Compound & Symmetry & Case & Method & Remark & Surface energy [J/m2] \\
\hline
Fe13Si2 (2 2 1) & P-1 & - & r²SCAN & - & 2.36 \\
Co3Ni4Pt (1 1 0) & P4/mmm & - & r²SCAN & - & 2.36 \\
MgB2N2 (10-17) & R-3m & - & r²SCAN & - & 0.60 \\
Co2PdTa4Se12 (4 0 -3) & C2/m & spin polarization neglected & r²SCAN+rVV10 & - & 0.27 \\
TiTaFe6 (10-14) & R-3m & - & r²SCAN & - & 2.59 \\
Cs2BaSnTe4 (1 0 0) & I-42m & - & r²SCAN+rVV10 & perhaps lowered by a distortion & 0.27 \\
Sr3Ti4Si16N28 (2 1 0) & P-43m & - & r²SCAN & - & 1.79 \\
CsHgTeO3 & R-3m & (01-15) surface & r²SCAN & - & 0.20 \\